Calculated properties

formula & case & functional & remark & energy gained by binding H, relative to interstitial H 5.8 Å into Al$_{0.25}$Ga$_{0.75}$N, for E$_F$ at the Al$_{0.25}$Ga$_{0.75}$N valence-band edge [eV] & binding energy (positive if bound) relative to interstitial H 5.8 Å into the Al$_{0.25}$Ga$_{0.75}$N, Fermi level at mid-gap of Al$_{0.25}$Ga$_{0.75}$N [eV] & binding energy of H (positive for bound) referenced to the H interstitial 5.8 Å deep in Al$_{0.25}$Ga$_{0.75}$N, E$_F$ at the conduction-band minimum of Al$_{0.25}$Ga$_{0.75}$N [eV] \\
\hline
an N dangling bond (backed by two Ga and one Al) with added H near the interface of Si3N4 on the polar faces of Al0.25Ga0.75N & 1.1 Å into the Al0.25Ga0.75N from interface 2, the N face, (000-1), of Al0.25Ga0.75N against Si3N4 & DFT (r2SCAN) & one site in one model; a lower structure may be missing; not checked against measurements & 1.37 & 2.45 & 1.94 \\